First-principles data

gaseous GeH3(OiPr), name: isopropoxygermane / binary-encounter-Bethe (BEB) theory on G0W0 levels//ωB97X-D3(BJ) (remark: not checked against measurements) / total electron-impact ionization cross section at 100 eV: 14.5 Å² / total electron-impact ionization cross section at 200 eV: 11.4 Å² / total electron-impact ionization cross section at 500 eV: 6.67 Å² / total electron-impact ionization cross section at 1000 eV: 4.03 Å²
gaseous GaH3(OH2), name: aquatrihydridogallium / binary-encounter-Bethe (BEB) theory on G0W0 levels//ωB97X-D3(BJ) (remark: not checked against measurements) / total electron-impact ionization cross section at 100 eV: 6.92 Å² / total electron-impact ionization cross section at 200 eV: 5.74 Å² / total electron-impact ionization cross section at 500 eV: 3.64 Å² / total electron-impact ionization cross section at 1000 eV: 2.32 Å²